compound; space group; system; method; remark; result; experiment
Al2AgS4; P-42m, tetragonal; -; DFT-PBEsol; -; lowest optical phonon frequency at Γ (imaginary shown as negative) 73.64 cm^-1; -
hematite (Fe2O3); -; at p = 5 GPa; DFT-r2SCAN; doubtful: the run may have ended in a false, metastable or unconverged electronic or spin state; "DOS within ~0.2 eV of E_F 0.208 states/eV per atom; near-E_F spin polarization -100 %; highest spin moment of any atom 0.972 μ_B"; Fe2O3 (α, corundum, R-3c) at ambient pressure: ordered moment 5 μB (for Fe)